compound	space group	case	theory	remark	result
CO adsorbed on bare Ir(111)	-	coverage 0.98 per nm², intact	r²SCAN+rVV10	this method missed its lab check	ΔE_ads (negative means binding) -2.30 eV
clean Si(001)-(2×1) surface	-	reaction SbH3(g) → SbH2* + H* (dissociative adsorption) at the two atoms of one dimer (bare Si and bare Si), surface supercell of 2.36 nm²	transition-state theory on RPBE//r²SCAN+rVV10	r2SCAN+rVV10 missed its lab check on barriers; a lower path may exist	log10(k/s⁻¹) from the adsorbed state at 800 °C 10.6
amorphous In2O3	-	O atom (bonded to 4 In; 3.65 Å from the defect) at an O vacancy holding one H (charge +1; as H on metal; the missing O was bonded to 4 In; nearest metals In at 2.2 Å, In at 2.2 Å, In at 2.4 Å, In at 2.6 Å and In at 3.6 Å)	DFT (r2SCAN)	not checked against measurements; a learned potential made the glass; includes a lasting rearrangement of the glass; without the cell's charged background, about 0.2 eV higher per unit of positive charge; with the core hole its sign may differ	O 1s XPS binding energy shift (initial-state approximation) referenced to the mean of all O sites in the defect-free film -0.01 eV; O 1s binding energy shift without final-state effects, relative to the same atom in the absence of the defect 0.04 eV
(001) slab in vacuum with 5 cation layers cleaved from bulk θ-Al2O3 (space group C2/m)	-	Miller indices referred to a 11.8 × 2.9 × 5.6 Å cell, clean surface	r²SCAN+rVV10	this method missed its lab check	interlayer relaxation between cation layers 1 and 2 relative to the bulk (numbered from the surface with the higher vacuum level) 0.0 %; interlayer relaxation between cation layers 2 and 3 relative to the bulk (numbered from the surface with the higher vacuum level) -1.0 %; interlayer relaxation between cation layers 3 and 4 relative to the bulk (numbered from the surface with the higher vacuum level) -0.3 %; interlayer relaxation between cation layers 4 and 5 relative to the bulk (numbered from the surface with the higher vacuum level) 7.4 %
low-density amorphous InGaZnO4 (5.53 g/cm³)	-	O atom (bonded to 1 In, 1 Ga and 2 Zn at 1.86 to 2.34 Å), quenched structure 7, no defects	DFT (r2SCAN)	such values missed their lab check; a learned potential made the glass	¹⁷O quadrupolar coupling constant C_Q 1.13 MHz; asymmetry η_Q of the quadrupole coupling tensor 0.42
LaRe2Si2	Imma	r2SCAN structure, axes a < b < c	LAK + Boltzmann transport with a constant mean free path	the same calculation in r2SCAN missed its lab check; a component's sign depends on the scattering that is assumed; so anisotropic that a polycrystal's value can lie far from the mean	ordinary Hall coefficient R_0 at 295 K in a weak field parallel to a (negative for electron-like carriers) -6.07 ×10⁻¹⁰ m³/C; initial slope dρ_H/dB of the ordinary Hall resistivity for B ∥ b at 295 K (negative if electron-like) 3.61 ×10⁻¹⁰ m³/C; R_H (ordinary, B → 0, B ∥ c, T = 295 K, negative if electron-like) -0.772 ×10⁻¹⁰ m³/C; direction-averaged ordinary low-field Hall coefficient R_H at 295 K (negative for electrons) -1.08 ×10⁻¹⁰ m³/C
pristine NiSi(010) in the Pnma setting with b as the smallest lattice parameter	-	C atom (in C8H13Pt; bonded to 3 H and Pt; C-Pt 2.07 Å) of reacted Pt(MeCp)Me3 (split into C8H13Pt (on Si) and CH3 (on Si)), surface coverage 0.89 nm⁻²	r²SCAN on r²SCAN+rVV10 geometries	the thin slab distorts; the surface is metastable, as it has a lower form; other products may be lower	atoms-in-molecules (AIM) charge on C in the ground state -0.15 e; final-state partial charge on C from Bader analysis, including the charge of the core hole -1.08 e; Bader electron gain ΔN of the adsorbate in response to core ionization (overestimates the transferred charge) 0.52
W substituting for Cu at the (101)[010] symmetric tilt grain boundary in θ-CuAl2	-	1.08 solute atoms per nm²	DFT (r2SCAN)	not checked against measurements; a lower structure of the clean boundary exists	lowest segregation energy relative to the same kind of site in bulk CuAl2 (negative if bound) -0.13 eV
periodic stack of TiO2 and SnO2 (001) layers sharing one rutile lattice	-	3 and 3 cation planes in turn, stress-free, space group Amm2, the ideal rutile cell's axes a ≤ b, single domain at 0 K and fixed strain	DFT (LDA)	the same calculation in r2SCAN+rVV10 missed its lab check; the cell is polar, so this may be a frozen ferroelectric's response; undoped rutile TiO2 comes out much too soft	lowest principal static k-value 24.6; middle principal value of the diagonalised static permittivity tensor 83.3; static relative permittivity ε_r (maximum principal value) 85.2
clean rutile SnO2(110) surface	-	reaction Sn* + 4 Hacac(g) → Sn vacancy holding 4 H + Sn(acac)4(g) at a top Sn atom (originally bonded to 5 O), cell area 1.29 nm²	HSE06-D3(BJ)//r²SCAN+rVV10	r2SCAN+rVV10 missed its lab check on which materials etch; sensitive to the slab's thickness	net reaction energy per atom removed -0.76 eV
pseudomorphic aluminum on rhodium (100)	-	overlayer coverage Θ = 1 monolayer	r²SCAN+rVV10	-	E_vac − E_F 4.63 eV; shortest bond from the contact layer to a substrate Rh atom 2.52 angstrom; Bader partial charge per atom in the first layer 1.47 e; magnitude of the topmost atomic layer's Hirshfeld magnetic moment per atom (spin only) 0.00 μ_B
the transition state in the aqueous cleavage of the Ge-H bond of GeH(GeH3)2-H (a cluster model of germanium) by F⁻	-	4 further explicit waters, etchant at 1 mol/L, direct path with no adduct; at this point: Ge-F forms, Ge-H breaks and H transfer	B3LYP-D4/C-PCM	-	r(Ge–H_leaving) 2.081 angstrom; absolute value of the imaginary frequency 593 cm⁻¹; incipient Ge–F bond length 1.909 angstrom; angle θ between the incipient bond and the bond to the leaving group (LG) 177 °
Al(EtCp) adsorbed on Al/Ni-terminated NiAl(110)	-	-	rev-vdW-DF2	this method missed its lab check	binding energy to the surface (negative if bound) -2.55 eV; formation energy referenced to solid Al and gas-phase CH4 and H2 5.31 eV
cubic ruthenium aluminide (RuAl)	Pm-3m	Al randomly substituted for Ru, 6% of Ru sites, equivalent to 2.8 per 100 total lattice sites	DFT-PBEsol	-	DOS at E_F 0.71 states/(eV atom)
tBuCOOH adsorbed on 4H-SiC(0001), with one OH on each top Si atom	-	adsorbed as the whole molecule, 1.02 per square nanometre	HSE06-D3//r²SCAN+rVV10	not checked against measurements; an idealized termination	ΔE_ads (negative means binding) -0.72 eV
SiO2 (amorphous, dried, strained and exposed Si, free OH: 1.4/nm²)	-	Si atom (in H6NSi2; bonded to 3 H and N; one of 2 alike) of reacted trisilylamine (split into H6NSi2 (on Si) and SiH3 (on O)), surface coverage 0.69 nm⁻²	HSE06 ΔSCF on r²SCAN+rVV10 geometries	not checked against measurements; one small patch, and a learned potential made the glass; the surface is metastable, as it has a lower form; other products may be lower	Si 2p3/2 binding energy shift relative to Si bonded to 3 H and N in gas-phase SiH3(NSi2H6) -0.19 eV